- hexagonal Ru<sub>2</sub>Y (10-10) surface [P6<sub>3</sub>/mmc]: r2SCAN F adsorption energy (r2SCAN) -2.908 eV
- tetragonal Ga<sub>3</sub>Zr<sub>5</sub> (101) surface [I4/mcm]: r2SCAN F adsorption energy (r2SCAN) -2.965 eV
- orthorhombic NiRh<sub>5</sub>Ta<sub>2</sub> [Pbam]: r2SCAN F adsorption energy (r2SCAN) -1.59 eV
- orthorhombic Hf<sub>2</sub>N (dihafnium nitride) [Pnnm]: r2SCAN F adsorption energy (r2SCAN) -3.605 eV
- hexagonal Sn<sub>4</sub>Zr<sub>5</sub> (0001) surface [P6<sub>3</sub>/mcm], slab: large: r2SCAN F adsorption energy (r2SCAN) -2.726 eV
- hexagonal Al<sub>3</sub>CTa<sub>5</sub> (0001) surface [P6<sub>3</sub>/mcm], slab: large: r2SCAN F adsorption energy (r2SCAN) -2.182 eV
- trigonal C<sub>2</sub>Hf<sub>3</sub>O (0001) surface [P-3m1], slab: large: r2SCAN F adsorption energy (r2SCAN) -3.169 eV
- ZrTi2Ge [Cmcm], (010) surface: r2SCAN F adsorption energy (r2SCAN) -2.476 eV
- tetragonal AuRe<sub>2</sub>Ti<sub>3</sub> (001) surface [P4/mmm]: r2SCAN F adsorption energy (r2SCAN) -2.383 eV
- Hf6N [P-31m], (2-1-11) surface: r2SCAN F adsorption energy (r2SCAN) -3.101 eV
- Zr2Nb2C3 [R-3m], (10-17) surface, slab: large: r2SCAN F adsorption energy (r2SCAN) -2.624 eV
- monoclinic CrNi<sub>2</sub>Se<sub>4</sub> (101) surface [Cm], slab: large: r2SCAN F adsorption energy (r2SCAN) 0.075 eV